{"compound": "Zn lattice-matched in-plane to an Cu(110) substrate", "system": "2-layer film", "method": "r2SCAN+rVV10", "work function (WF) [eV]": 4.57, "shortest interfacial bond length to substrate Cu [Å]": 2.57, "Bader charge q per atom, first atomic layer [e]": 0.06, "magnitude of the topmost atomic layer's Hirshfeld magnetic moment per atom (spin only) [μ_B]": 0.00}
{"compound": "Br adlayer on the Mo(110) surface", "system": "lateral cell area: 1.12 nm²", "method": "rev-vdW-DF2", "work function at a coverage of 0.9 per nm² [eV]": 4.72, "Bader net charge per adsorbed species (mean) at 0.9/nm² [e]": -0.51, "work function at a coverage of 1.8 per nm² [eV]": 4.61, "Bader net charge per adsorbed species (mean) at 1.8/nm² [e]": -0.51, "work function at a coverage of 3.6 per nm² [eV]": 4.43, "Bader net charge per adsorbed species (mean) at 3.6/nm² [e]": -0.52}
{"compound": "free-standing graphene with a single C vacancy", "system": "in a periodic sheet of 71 atoms", "method": "r2SCAN+rVV10", "work function [eV]": 4.51}
{"compound": "SiH3 overlayer on Ti5Si3(0001) with both Si and Ti exposed", "system": "lateral cell area: 1.44 nm²", "method": "rev-vdW-DF2", "remark": "the surface itself rearranges", "work function at a coverage of 6.9 per nm² [eV]": 4.65, "Bader net charge per adsorbed species (mean) at 6.9/nm² [e]": -0.39, "work function at a coverage of 8.3 per nm² [eV]": 5.11, "Bader net charge per adsorbed species (mean) at 8.3/nm² [e]": -0.26}
{"compound": "MoSi2", "space_group": "I4/mmm", "system": "free-standing 0.8 nm diameter [100] nanowire, 12 atoms per repeat, as Mo4Si8", "method": "PBEsol on rescaled r2SCAN geometries", "remark": "this method missed its lab check on elements' work functions", "WF [eV]": 4.61}
{"compound": "cyclopentadienyl (Cp) adlayer on Al/Rh-terminated RhAl(110)", "system": "lateral cell area: 1.77 nm²", "method": "rev-vdW-DF2", "remark": "a forced packing, past saturation", "work function at a coverage of 4.5 per nm² [eV]": 4.46, "Bader net charge per adsorbed species (mean) at 4.5/nm² [e]": -0.44}
{"compound": "Ta", "space_group": "#229", "system": "unsupported nanowire of diameter 0.63 nm with its axis along [110], made, 8 atoms/cell", "method": "PBEsol on rescaled r2SCAN geometries", "remark": "this method missed its lab check on elements' work functions", "WF [eV]": 3.85}
{"compound": "Ti lattice-matched in-plane to an Pt(111) substrate", "system": "3-layer film", "method": "r2SCAN+rVV10", "remark": "the slab's magnetism may be an artefact", "work function (WF) [eV]": 4.31, "shortest interfacial bond length to substrate Pt [Å]": 2.67, "magnitude of the topmost atomic layer's Hirshfeld magnetic moment per atom (spin only) [μ_B]": 1.19, "d-band center (ε_d) of the topmost layer relative to E_F [eV]": 1.33}
{"compound": "NH2 overlayer on TiN(100) with both N and Ti exposed", "system": "lateral cell area: 1.07 nm²", "method": "rev-vdW-DF2", "work function at a coverage of 7.5 per nm² [eV]": 3.54, "Bader net charge per adsorbed species (mean) at 7.5/nm² [e]": -0.48, "work function at a coverage of 9.3 per nm² [eV]": 3.40, "Bader net charge per adsorbed species (mean) at 9.3/nm² [e]": -0.49, "work function at a coverage of 11.2 per nm² [eV]": 3.04, "Bader net charge per adsorbed species (mean) at 11.2/nm² [e]": -0.51}
{"compound": "rearranged form of bare C54-TiSi2(001), after adsorbing 5.1 Cl per nm²", "system": "A = 1.57 nm² per surface cell", "method": "r2SCAN+rVV10", "remark": "a rebuilt layer, which a real surface needn't reach", "work function (WF) [eV]": 5.88, "work function change upon surface modification [eV]": 1.38}
{"compound": "Pt", "space_group": "#225", "system": "unsupported nanowire of diameter 0.44 nm with its axis along [100], made, 4 atoms/cell", "method": "r2SCAN on rescaled PBEsol geometries", "remark": "this method missed its lab check on elements' work functions", "WF [eV]": 5.05}
{"compound": "Rh", "space_group": "#225", "system": "suspended (111)-oriented film, 0.66 nm in thickness,, 3-atomic-layer slab, ordered H adsorption on the top side at a coverage of 8 × 10¹⁴ atoms/cm²", "method": "r²SCAN", "remark": "this method missed its lab check on elements' work functions; magnetic here, unlike the bulk, perhaps spuriously", "mean work function φ (upper and lower surfaces) [eV]": 5.16}
{"compound": "Mg (single atom) / free-standing pristine 1L 1H-TaS2", "system": "adsorbed state, 48-atom supercell of the sheet", "method": "rev-vdW-DF2", "vacuum level on the atom's side minus Fermi level [eV]": 5.07}
{"compound": "I adsorbed on clean Ag(111), coverage 4.6 nm⁻²", "system": "A = 0.86 nm² per surface cell", "method": "RPBE//r2SCAN+rVV10", "remark": "r2SCAN+rVV10 missed its lab check on level shifts", "work function (WF) [eV]": 4.80, "work function change upon surface modification [eV]": 0.54}
{"compound": "adlayer of dmap on Si-terminated NiSi2(111)", "system": "1.15 nm² cell, dmap: 1-dimethylamino-2-propoxide", "method": "rev-vdW-DF2", "work function at a coverage of 0.9 per nm² [eV]": 3.58, "Bader net charge per adsorbed species (mean) at 0.9/nm² [e]": -0.79, "work function at a coverage of 1.7 per nm² [eV]": 2.92, "Bader net charge per adsorbed species (mean) at 1.7/nm² [e]": -0.82, "work function at a coverage of 2.6 per nm² [eV]": 3.02, "Bader net charge per adsorbed species (mean) at 2.6/nm² [e]": -0.83}
{"compound": "TaAs", "space_group": "I41md", "system": "free-standing 1.17 nm thick (001) film, 8 atomic layers, unlike faces with the top one Ta-terminated", "method": "PBEsol on rescaled r2SCAN geometries", "remark": "this method missed its lab check on elements' work functions", "mean work function φ (upper and lower surfaces) [eV]": 4.63}
{"compound": "tungsten carbide WC", "space_group": "#187", "system": "suspended (11-20)-oriented film, 1.75 nm in thickness,, 12 ML thick", "method": "PBEsol on rescaled r2SCAN geometries", "remark": "this method missed its lab check on elements' work functions", "WF [eV]": 4.71}
{"compound": "intermetallic NiAl", "space_group": "#221", "system": "suspended (110)-oriented film, 3.04 nm in thickness,, 15 ML thick", "method": "PBEsol on rescaled r2SCAN geometries", "remark": "this method missed its lab check on elements' work functions", "WF [eV]": 4.85}
{"compound": "Ru", "space_group": "#194", "system": "suspended (0001)-oriented film, 0.85 nm in thickness,, 4 ML thick", "method": "r²SCAN", "remark": "this method missed its lab check on elements' work functions", "WF [eV]": 5.00}
{"compound": "an adlayer of CHC on Si-terminated IrSi(011) (axes b < a < c)", "system": "1.57 nm² cell", "method": "rev-vdW-DF2", "remark": "lies above a mixture of thinner and denser layers in rev-vdW-DF2", "work function at a coverage of 8.9 per nm² [eV]": 3.74, "Bader net charge per adsorbed species (mean) at 8.9/nm² [e]": -0.57}
{"compound": "Fe lattice-matched in-plane to an Au(111) substrate", "system": "overlayer coverage Θ = 1 monolayer", "method": "r2SCAN+rVV10", "work function (WF) [eV]": 4.52, "shortest interfacial bond length to substrate Au [Å]": 2.67, "Bader charge q per atom, first atomic layer [e]": 0.32, "magnitude of the topmost atomic layer's Hirshfeld magnetic moment per atom (spin only) [μ_B]": 3.17, "d-band center (ε_d) of the topmost layer relative to E_F [eV]": -1.51}
{"compound": "layer of Rh adatoms on Si-terminated RhSi (011) (MnP-type, axes b < a < c)", "system": "lateral cell area: 1.58 nm²", "method": "rev-vdW-DF2", "work function at a coverage of 0.6 per nm² [eV]": 4.74, "Bader net charge per adsorbed species (mean) at 0.6/nm² [e]": -0.63}
{"compound": "Zr lattice-matched in-plane to an Mg(0001) substrate", "system": "3-layer film", "method": "r2SCAN+rVV10", "work function (WF) [eV]": 4.51, "shortest interfacial bond length to substrate Mg [Å]": 3.21, "magnitude of the topmost atomic layer's Hirshfeld magnetic moment per atom (spin only) [μ_B]": 0.00, "d-band center (ε_d) of the topmost layer relative to E_F [eV]": 1.48}
{"compound": "an adlayer of atomic C on Co/Si-terminated CoSi(100)", "system": "1.17 nm² cell", "method": "rev-vdW-DF2", "remark": "the surface itself rearranges", "work function at a coverage of 0.9 per nm² [eV]": 4.81, "Bader net charge per adsorbed species (mean) at 0.9/nm² [e]": -1.89, "work function at a coverage of 3.4 per nm² [eV]": 4.78, "Bader net charge per adsorbed species (mean) at 3.4/nm² [e]": -1.85, "work function at a coverage of 5.1 per nm² [eV]": 4.93, "Bader net charge per adsorbed species (mean) at 5.1/nm² [e]": -1.56}